Within r2SCAN+rVV10, the reaction Cl* + H* → HCl(g) (recombinative desorption) at neighbouring atoms of two dimers in one row (Si-Cl and Si-H) on otherwise hydrogen-terminated silicon (001)-(2×1) with one germanium atom in the nearest equivalent top site not bonded to the reaction site (periodic surface cell, 2.36 nm²) (remark: the saddle may be that of another motion) is found to have a Cl-H distance at the transition state (a bond that the reaction forms) of 1.29 Å, a Si-H distance at the transition state (a bond that the reaction breaks) of 5.27 Å, a Si-Cl distance at the transition state (a bond that the reaction breaks) of 2.80 Å and a lower bound on the transition state's imaginary frequency of 147 cm-1.
The reaction SiH2Cl* + H* → SiH2* + HCl(g) (elimination from an adsorbed fragment; the group's Cl leaves with the other site's H, and its Si atom bonds to that site) at the two atoms of one dimer (Si-SiH2Cl and Si-H) on otherwise H-passivated Si(001)-2×1 surface (periodic surface cell, 2.36 nm²) was studied in r2SCAN+rVV10, where its Cl-H distance at the transition state (a bond that the reaction forms) equals 1.78 Å, its Si-Si distance at the transition state (a bond that the reaction forms) equals 2.45 Å, its Si-Cl distance at the transition state (a bond that the reaction breaks) equals 2.71 Å, its Si-H distance at the transition state (a bond that the reaction breaks) equals 1.77 Å and its lower bound on the transition state's imaginary frequency equals 473 cm-1.